Calculated properties

Q: What does hybrid DFT (HSE06) give for copper indium scandium oxide (CuIn4ScO8) in F-43m, no. 216 (on the lattice of CuIn4AlO8) (remark: doubtful)?
A: The calculated min. direct gap is 0.680 eV.

Task: estimate the hybrid DFT (HSE06) result for rubidium magnesium copper telluride (RbMgCuTe2) in I-4m2, no. 119 (+3% uniaxial strain along [110]).
Answer: calculated min. direct gap 2.567 eV, energy relative to the unstrained structure 1.823 meV/atom and uniaxial normal stress (compression negative) 0.666 GPa

Task: estimate the rVV10 result for C5H11NO5 in Cc, no. 9.
Answer: calculated min. direct gap 4.998 eV

Task: estimate the hybrid DFT (HSE06) result for Hg3Zn5S6Se2 in P3m1 (+1.6% biaxial strain in the (0001) plane).
Answer: calculated min. direct gap 0.840 eV

Q: What does hybrid DFT (HSE06) give for CaZrSeO6 in P312 (-1.6% biaxial strain in the (11-20) plane)?
A: The calculated min. direct gap is 4.109 eV, the energy relative to the unstrained structure is 4.273 meV/atom and the avg. in-plane stress (+ = tension) is -2.867 GPa.

Q: What does evGW0@r2SCAN give for GeCl3 in R-3, no. 148 (at 2 GPa)?
A: The calculated min. direct gap is 6.915 eV and the median energy of optical excitations is 12.23 eV.

Task: estimate the hybrid DFT (HSE06) result for cesium beryllium arsenide (CsBe4As3) in P4/mmm, no. 123 (+3% uniaxial strain along [001], other dimensions held).
Answer: calculated min. direct gap 1.400 eV, hole effective mass (harmonic mean over directions) 0.276 m₀, energy relative to the unstrained structure 3.831 meV/atom and uniaxial normal stress (compression negative) 2.157 GPa

Q: What does DFT (LDA) give for Mg2SiS4 in P-3m1, no. 164 (+2% uniaxial strain along [11-20])?
A: The calculated min. direct gap is 2.048 eV.

Q: What does DSH give for H2CdF4 in C2/m, no. 12?
A: The calculated min. direct gap is 10.41 eV.

Task: estimate the DFT (PBEsol) result for K3Na2AuO2Te in P-4m2, no. 115 (-2% biaxial strain in the (001) plane).
Answer: calculated min. direct gap 1.715 eV

Q: What does hybrid DFT (HSE06) give for Al7P6Sb in Cm (+0.75% uniaxial strain along [010])?
A: The calculated min. direct gap is 1.271 eV.

Q: What does r2SCANh give for Ac2SiI2 in P-3m1, no. 164 (-2% biaxial strain in the (0001) plane)?
A: The calculated min. direct gap is 0.802 eV.